First-principles data

formula	symmetry	system	theory	remark	result
HfO2	Pca21	Ta on Hf's site, charge 0, spin 1/2, about C1 symmetry, nucleus: O with 2 Hf at 2.04 to 2.15 Å and 1 Ta at 2.10 Å, 2.1 Å from the atom with the most spin	DFT-HSE06	the electron may be partly the host's own	principal ¹⁷O hyperfine value (smallest in size) -0.91 MHz; principal ¹⁷O hyperfine value (middle in size) 5.18 MHz; principal ¹⁷O hyperfine value (largest in size) 6.32 MHz; core-polarization part of the isotropic ¹⁷O hyperfine coupling -0.10 MHz
a Si dangling bond (backed by three Si) near the interface of HfSiO4 on Si(001)	-	0.6 Å into the Si from interface 1, the upper (001) face of Si against HfSiO4, total charge +1, reaction: Si-H → bare Si + H in a nearby bond	r2SCAN + harmonic transition-state theory	one path at one site in one model; only H's modes are counted; no tunnelling; the same calculation in HSE06 missed its lab check	kinetic isotope effect on the reverse rate, hydrogen over deuterium (at 125 °C) 1.8; kinetic isotope effect on the reverse rate, hydrogen over deuterium (at 400 °C) 1.6
amorphous In-Ga-Zn oxide (In:Ga:Zn = 5:1:6)	-	In atom (bonded to 6 O at 2.08 to 2.35 Å), defect-free, quenched sample 7	HSE06 on r2SCAN geometries	such values missed their lab check, which had only other elements; a learned potential made the glass	quadrupole coupling C_Q of ¹¹⁵In -211 MHz
polar orthorhombic (Pca21) ZrO₂ with Sc on 12.5% of the cation sites and compensating vacancies on 3.12% of the O sites	-	ε = +2% (biaxial), (001) film, Zr₂₈Sc₄O₆₂ SQS supercell, uniform P reversal, oxygen moving across the cation planes via a Pbcm structure	r2SCAN+rVV10	the polar phase is strongly distorted	volume per cation site (at the transition state) 33.97 Å³; calculated band gap (at the transition state) 3.50 eV
metathesis reaction GeH₃CH₂CH₃ + Zn(C₂H₅)₂ → GeH₂(CH₂CH₃)₂ + ZnH(C₂H₅) in the gas phase	-	-	r2SCAN-D4//ωB97X-D3(BJ)	not checked against measurements	reaction enthalpy at 298 K -11.3 kJ/mol
β-Si3N4(0001) with 6.0 NH2 and 6.0 NH per nm²	-	reaction Si-N-H* + AlMe3 → Si-N-AlMe2* + CH4 (next cycle's ligand exchange; following N-H* + SiCl4 → N-SiCl3* + HCl and then N-SiCl3* + NH3 → N-SiCl2(NH2)* + HCl and then N-SiCl2(NH2)* + NH3 → N-SiCl(NH2)2* + HCl and then N-SiCl(NH2)2* + NH3 → N-Si(NH2)3* + HCl; the grafted Si is bonded to one NH of the surface), 1.50 nm² cell	transition-state theory on HSE06-D3(BJ)//r2SCAN+rVV10	r2SCAN+rVV10 missed its lab check on barriers	log10 of the rate of crossing the barrier in s⁻¹ (from the gas at 1 Torr, per free site, 400 °C) 1.9; log10 of the rate constant of crossing the barrier in s⁻¹ (from the adsorbed state, 100 °C) -4.2; log10 of the rate constant of crossing the barrier in s⁻¹ (from the adsorbed state, 200 °C) -0.8; log10 of the rate constant of crossing the barrier in s⁻¹ (from the adsorbed state, 300 °C) 1.4; log10 of the rate constant of crossing the barrier in s⁻¹ (from the adsorbed state, 400 °C) 2.9
non-crystalline In–Ga–Zn oxide with [In]:[Ga]:[Zn] = 2:1:3	-	In atom (bonded to 5 O; 3.55 Å from the defect) at interstitial H (charge -1; as H on metal; nearest metals In at 1.9 Å, In at 2.5 Å, In at 2.5 Å, Zn at 2.5 Å and Ga at 2.7 Å)	DFT-r2SCAN	such values missed their lab check, which had only other elements; a learned potential made the glass; usually not the lowest form at this charge	quadrupole coupling C_Q of ¹¹⁵In 276 MHz; field-gradient asymmetry η 0.36
m-ZrO₂	-	Ti dopant on a Zr site, charge -1, spin 1/2, about C1 symmetry, nucleus: Ti with 7 O at 2.03 to 2.34 Å, part of the defect and with the most spin	DFT-HSE06	transition-metal guests' couplings missed their lab check; the orbital term is left out, and may be large	axial ⁴⁷Ti hyperfine coupling b (A∥ = a + 2b) 16.6 MHz
rutile SnO2	P42/mnm	Sb on Sn's site next to a vacancy of Sn, charge -2, spin 1/2, about C1 symmetry, nucleus: Sn with 6 O at 2.02 to 2.08 Å, 2.06 Å from the atom with the most spin	DFT-HSE06	not fully relaxed	net spin on the atom (in its Voronoi cell) -0.007 electrons; net s spin on the atom (in its PAW sphere) -0.006 electrons; net p spin on the atom (in its PAW sphere) -0.008 electrons; net f spin on the atom (in its PAW sphere) 0.003 electrons
F-covered Ru(10-10) at a coverage of 2.2 F atoms/nm², starting from the clean surface	-	reaction 1/2 F2(g) → F(surface), 0.92 nm^2 surface supercell	rev-vdW-DF2//r2SCAN+rVV10	r2SCAN+rVV10 missed its lab check; not fully relaxed; r2SCAN+rVV10's magnetism here may be an artefact	mean reaction energy (from zero up to this coverage) -3.36 eV; mean reaction energy (from 1.1 per nm² up to this coverage) -3.36 eV
O vacancy with added F near the amorphous Hf₀.₅Zr₀.₅O₂/amorphous SiO₂ interface	-	distance from interface 1 into the amorphous Hf₀.₅Zr₀.₅O₂: 1.2 Å	DFT-HSE06	one site in one model	net spin moment (charge state +1) 0.00 μB; length of the F atom's shortest bond, to Hf (charge state +1) 2.104 Å; intrinsic atomic orbital (IAO) charge of the F atom (charge state +1) -0.47 e
gas-phase protonolysis TS for SiCl(CH₃)₃ + PH₃ → CH₃Si(CH₃)₂PH₂ + HCl	-	2-step reaction in the singlet state, step 2	ωB97X-D3(BJ)	-	Si-Cl distance (bond that the reaction breaks) 3.56 Å; Si-Cl Mayer bond order (bond that the reaction breaks) 0.07; H-P distance (bond that the reaction breaks) 1.46 Å; H-P Mayer bond order (bond that the reaction breaks) 0.78; Si-P distance (bond that the reaction forms) 2.29 Å; Si-P Mayer bond order (bond that the reaction forms) 0.83
elementary step Mo(cyclo[C(CH₂CH₂)CHCHCHCH])(ads) → Mo(ads) + cyclo[C(CH₂CH₂)CHCHCHCH](ads) on the Mo(110) surface	-	-	RPBE//rev-vdW-DF2	an adsorbate's ring lies on the surface, and has nearly left its metal; the barrier may be far too high, as the path may not begin at the reactant's lowest pose	activation barrier from the adsorbed reactant 0.43 eV
a-InGaO (In:Ga = 2:1)	-	Ga atom (bonded to 4 O at 1.84 to 1.88 Å), undefected host, quenched structure no. 7	DFT-r2SCAN	such values missed their lab check; a learned potential made the glass	quadrupole coupling C_Q of ⁷¹Ga 29.4 MHz; field-gradient asymmetry η 0.15
porous organosilica glass (SiCOH) with Me/Si = 2/3 (simulation cell: Si₂₇C₁₈O₄₅H₅₄)	-	one NO molecule, bottleneck of one cell, d(center–nearest atom) = 2.66 Å in the unperturbed host, guest–host d_min = 2.71 Å for N···H	r2SCAN on r2SCAN+rVV10 geometries	not checked against measurements; the glass is a bond-switching model; the search can miss sites where the gas takes an electron or reacts; the top is approximate, as no saddle converged	barrier to permeation (highest point of the easiest path through the glass, relative to the free gas) -0.05 eV; barrier to diffusion (highest point of the easiest path through the glass, relative to the lowest site) 0.04 eV
W	Im-3m	Sc on W's site	DFT-r2SCAN	-	Bader charge of Sc 1.40 e; magnetic moment of Sc 0 μB; relaxation volume 2.9 Å³; shortest Sc-W distance 2.79 Å